Computed values

[PBEsol] Nb3ZrCN3 [Pm], -1.2% biaxial strain in the (001) plane: calculated band gap = 0.0 eV
[PBEsol] rhombohedral AlIn2ScO6 [R3]: cell length a = 5.279 Å, unit-cell parameter c = 14.06 Å, D_calc = 5.835 g/cm³, average nearest-neighbor distance = 1.987 Å
[MACE-MPA-0 (machine-learned potential)] tetragonal Cu2CaO4 [I4_1/a], -3% biaxial strain in the (001) plane: cell volume per atom = 11 A^3/atom
[SevenNet-0 (machine-learned potential)] orthorhombic TaSbS5 [Amm2] (remark: doubtful: it relaxed to a cell whose proportions differ from the given one's by over 8%): E_f = -0.3 eV per atom
[HSE06] SnSSe, two-dimensional (2D) nanosheet: calculated band gap = 1.7 eV
[PBEsol] rhombohedral Al4CuNi3 [R-3m], +2% biaxial strain in the (0001) plane: N(E) within ~0.2 eV of EF = 0.341 states/eV per atom, strain energy = 10.55 meV/atom, mean in-plane normal stress in the tension-positive convention = 6.825 GPa
[PBEsol] CdCu4O5 [Cm]: D_calc = 6.277 g/cm³, average nearest-neighbor distance = 1.952 Å, cell length a = 10.91 Å, b-axis lattice constant = 3.347 Å, unit-cell parameter c = 7.923 Å, lattice angle β of the conventional cell = 125.2 deg
[PBE+D3(BJ)] Al2SeS, two-dimensional (2D) nanosheet: electron affinity χ = 3.9 eV
[PBE] tetragonal ZnCa2N2 [I4/mmm], -2.4% uniaxial strain along [110] (remark: without LO-TO splitting): highest-frequency Γ mode without LO–TO splitting = 653 cm-1
[PBE] cubic PtNa2I6 [Fm-3m]: E_f = -0.7 eV per atom
[r²SCAN] ZrTiSi2 [Pmmm], at 16 GPa: cell length a = 3.697 Å, b-axis lattice constant = 3.811 Å, unit-cell parameter c = 4.144 Å, D_calc = 5.553 g/cm³, average nearest-neighbor distance = 2.655 Å, shortest bond length from Ti to its first coordination sphere = 2.655 Å
[PBE+U] monoclinic WGdO4Cl [C2/m]: total magnetic moment per atom = 1.0 μB per atom
[PBE] orthorhombic Zr2BiKO6 [Pmm2], at 10 GPa: longest O–neighbour distance in the first coordination sphere = 2.363 Å, relative volume change = -6.845 %
[SevenNet-0 (machine-learned potential)] orthorhombic TeGeO4 [Cmmm] (remark: without LO-TO splitting): highest-frequency Γ mode without LO–TO splitting = 592 cm-1
[PET-OMat-S (machine-learned potential)] rock salt lead telluride [Fm-3m], -1% biaxial strain in the (001) plane: strain energy = 2.202 meV/atom, mean in-plane normal stress in the tension-positive convention = -1.017 GPa
[PET-MAD-S 1.6+D3(BJ) (machine-learned potential)] monoclinic InScN2 [C2/m]: bulk modulus K = 203 GPa
[PBEsol] tetragonal ZnCuSrGe2 [I-4m2], -0.75% biaxial strain in the (001) plane: cell volume per atom = 18 A^3/atom
[optB88-vdW] Ni2H [R-3m]: total magnetic moment per atom = 0.1 μB per atom
[r²SCAN] AlGaCO [R3m], at 20 GPa (remark: without LO-TO splitting): highest-frequency Γ mode without LO–TO splitting = 798 cm-1
[PBEsol] Ge2Bi2Te5 [Cm], -2% biaxial strain in the (010) plane: cell length a = 13.28 Å, b-axis lattice constant = 6.107 Å, unit-cell parameter c = 9.374 Å, D_calc = 7.359 g/cm³, average nearest-neighbor distance = 2.869 Å, shortest bond length from Te to its first coordination sphere = 2.751 Å [measured: unstrained Ge2Bi2Te5 (trigonal, P-3m1): density 7.17 g/cm³ (293 K, calculated from lattice parameters)]
[HSEsol] cubic Ge3As4 [I-43d], +0.8% biaxial strain in the (001) plane: calculated band gap = 0.2 eV
[PBEsol] Ti2VTa2C5 [R-3m], +1.5% biaxial strain in the (0001) plane: N(E) within ~0.2 eV of EF = 0.367 states/eV per atom
[PBEsol] monoclinic ZrPb2GeN4 [Cm], at 15 GPa: cell volume per atom = 14 A^3/atom
[r²SCAN] TiTaRu2 [P4/mmm] (remark: doubtful: it includes the strain energy of another functional's geometry): E_f = -0.6 eV per atom